{"compound": "VInO4", "space_group": "Pnma, orthorhombic", "method": "r2SCANh", "magnetization M [μB per atom]": 0.00}
{"compound": "Sn2CaBaSb4", "space_group": "Pmc21, orthorhombic", "method": "r2SCAN", "magnetization M [μB per atom]": 0.00}
{"compound": "Ra5Pb2Te4", "space_group": "R-3m", "method": "r2SCAN", "magnetization M [μB per atom]": 0.00}
{"compound": "TlFeO(CO3)", "space_group": "Pnma", "method": "r2SCAN+U", "magnetization M [μB per atom]": 0.00}
{"compound": "VOF", "space_group": "Pna21, orthorhombic", "method": "r2SCAN+U", "magnetization M [μB per atom]": 0.67}
{"compound": "HfLaSbO6", "space_group": "P312, trigonal", "method": "r2SCAN+rVV10", "magnetization M [μB per atom]": 0.00}
{"compound": "PtFeSi", "space_group": "Pnma, orthorhombic", "method": "r2SCAN", "magnetization M [μB per atom]": 0.00}
{"compound": "GeV2S4", "space_group": "Fd-3m, cubic", "method": "r2SCAN", "magnetization M [μB per atom]": 0.00}
{"compound": "VCrAgO4", "space_group": "P-1, triclinic", "method": "r2SCAN+U", "magnetization M [μB per atom]": 0.00}
{"compound": "TcPbO3", "space_group": "R-3c, rhombohedral", "method": "r2SCAN", "magnetization M [μB per atom]": 0.00}
{"compound": "ScNiSbO5", "space_group": "P3c1, trigonal", "method": "r2SCAN+U", "remark": "the magnetic order is undecided", "magnetization M [μB per atom]": 0.00}
{"compound": "RuNbS4", "space_group": "P1, triclinic", "method": "r2SCAN+rVV10", "remark": "the magnetic order is undecided", "magnetization M [μB per atom]": 0.01}
{"compound": "Ti2RuO", "space_group": "P4/nmm", "method": "r2SCAN", "magnetization M [μB per atom]": 0.00}
{"compound": "Mn3F10", "space_group": "Cmmm, orthorhombic", "method": "r2SCAN+U", "remark": "the magnetic order is undecided", "magnetization M [μB per atom]": 0.85}
{"compound": "Ti2WMo2Mn6In", "space_group": "Immm", "method": "r2SCAN", "magnetization M [μB per atom]": 0.95}
{"compound": "CuMoCa2", "space_group": "Immm, orthorhombic", "method": "r2SCAN", "magnetization M [μB per atom]": 0.00}
{"compound": "BeF2", "space_group": "C2/c", "method": "r2SCAN0", "magnetization M [μB per atom]": 0.00}
{"compound": "Cr5Ge", "space_group": "I4/mmm, tetragonal", "method": "r2SCAN", "magnetization M [μB per atom]": 0.33}
{"compound": "ScGeNbO6", "space_group": "P-31m, trigonal", "method": "r2SCAN", "magnetization M [μB per atom]": 0.00}
{"compound": "VPtO2", "space_group": "C2/m, monoclinic", "method": "r2SCAN+U", "remark": "the magnetic order is undecided", "magnetization M [μB per atom]": 0.32}
{"compound": "La2Sr2O5", "space_group": "P21/m, monoclinic", "method": "r2SCAN", "magnetization M [μB per atom]": 0.00}
{"compound": "Zr2IrPtGeAs", "space_group": "P21/m", "method": "r2SCAN+D4", "magnetization M [μB per atom]": 0.00}
{"compound": "Mo2TiSi", "space_group": "P42/mmc, tetragonal", "method": "r2SCAN", "magnetization M [μB per atom]": 0.00}
{"compound": "Ga6CdGeAs8", "space_group": "F-43m, cubic", "method": "r2SCAN+rVV10", "magnetization M [μB per atom]": 0.00}
{"compound": "Ge2Sb", "space_group": "R-3m", "method": "r2SCAN", "magnetization M [μB per atom]": 0.00}
{"compound": "GeIr2O5", "space_group": "Cc, monoclinic", "method": "r2SCAN", "magnetization M [μB per atom]": 0.01}
{"compound": "IrFe3O6", "space_group": "Ia-3, cubic", "method": "r2SCAN+U", "remark": "the magnetic order is undecided", "magnetization M [μB per atom]": 0.00}
{"compound": "Ti2BaO4", "space_group": "Pnma, orthorhombic", "method": "r2SCAN+U", "magnetization M [μB per atom]": 0.00}
{"compound": "MnZrSi2", "space_group": "Immm, orthorhombic", "method": "r2SCAN", "magnetization M [μB per atom]": 0.00}
{"compound": "AlTi5Sb2", "space_group": "I4/mcm, tetragonal", "method": "r2SCAN", "magnetization M [μB per atom]": 0.00}
{"compound": "In2PdSe4", "space_group": "C2/c, monoclinic", "method": "r2SCAN+rVV10", "magnetization M [μB per atom]": 0.00}
{"compound": "FeLu4SbO10", "space_group": "P21/c, monoclinic", "method": "r2SCAN+U", "magnetization M [μB per atom]": 0.00}